Crystal & Symmetry & Theory & Incompressibility [GPa] \\
\hline
Zn3In3As2PTe3 & Cm & HISS & 59 \\
orthorhombic Br$_{4}$I$_{3}$Cl & Imm2, #44 & DFT-LDA & 17 \\
trigonal Zn$_{2}$AgAu$_{2}$Ca & P-3m1, #164 & GGA-PBEsol & 77 \\
triclinic In$_{2}$ZnS$_{2}$Te$_{2}$ & P1, #1 & GGA-PBEsol & 33 \\